HSE06 run on rhombohedral IrV2C (R3m), -0.5% strain applied along the [11-20] axis finished: lowest optical phonon at the zone centre (negative if imaginary) = 133.8 cm⁻¹